[r2SCAN with independent particles and r2SCAN's gap, where absorption reaches 1 per μm] Ba2Zn2As2O (No. 12) (remark: by direct transitions alone, 0.51 eV above the indirect gap): photon energy at which absorption reaches 1 per μm = 1.61 eV
[r2SCAN+rVV10 with independent particles and HSE06's gap, where absorption reaches 1 per μm] Rb3TaO4 (No. 62), gap: HSE06, wavelength: 420, thickness: 500 (remark: 0.70 eV above the gap): photon energy at which absorption reaches 1 per μm = 5.94 eV